First-principles data

Crystal  Space group  System  Theory  Result
Y5Rh2Pd  Fmmm, No. 69  v_Pd[0], 32-atom cell  hybrid DFT (HSE06)  average DOS within approximately ±0.4 eV of the Fermi level 0.698 states/eV per atom
TaZn3(10-11) surface  P63/mmc, No. 194  9.4 Å film  PET-MAD-S 1.6 (machine-learned potential)  surface formation energy 2.2 J/m2
Zr2TiNb2N5  I4mm, No. 107  Se_N (next to 2 Nb and 4 Zr), 1 in 25  GAM  average DOS within approximately ±0.4 eV of the Fermi level 0.424 states/eV per atom
B7P2As3Sb2  R3m  C substituting for B (next to 1 As and 3 P), 1 in 28  r²SCAN+rVV10  calculated energy separation between the highest filled and lowest empty states 0.000 eV